Computed values

[r²SCAN+rVV10] amorphous SiO2 with 4.1 OH per nm², band of the antisymmetric deformation of CH3 bonded to C (mixed with the bend of CH bonded to two C and Ru; 3 modes per cell) at the reacting site before the step O-H* + O-Ru(EtCp)* → (O)2Ru* + EtCpH (earlier: Ru(EtCp)(dmpd) binds at O-H and loses dmpd as Hdmpd; dmpd = 2,4-dimethylpentadienyl), 1.5 nm² cell (remark: one small patch, and a learned potential made the glass): contribution of the assigned motion to the band = 50 %
[LAK] interstitial hydrogen in an amorphous ZrO2 stack between TiN(001) electrodes, enriched by 5.2 O per nm², within the electrode, d = 2.7 Å from interface 1, 8.6×10¹³ cm^-2 (remark: one site in one model; not checked against measurements): E_f at the electrode's EF (H2 molecule reference) = 2.55 eV